| formula | system | functional | remark | site-projected s spin magnetisation (PAW sphere) [electrons] | p contribution to the atom's net spin in its projector augmented-wave (PAW) sphere [electrons] | d-orbital spin population in the atom's PAW sphere [electrons] |
|---|---|---|---|---|---|---|
| amorphous In-Ga-Zn oxide (In:Ga:Zn = 1:2:1) | Ga atom (neighbours O at 1.87, 1.88, 1.89, 1.94 and 2.11 Å; nearest metal Ga at 2.92 Å; 3.05 Å from the defect) at interstitial H (charge 0; as H on metal; nearest metals Ga at 1.7 Å, Ga at 2.7 Å, In at 2.9 Å, Ga at 3.0 Å and Ga at 3.1 Å) | HSE06 on r2SCAN geometries | a learned potential made the glass; this form is never the stable one in HSE06 | 0.000 | -0.001 | 0.000 |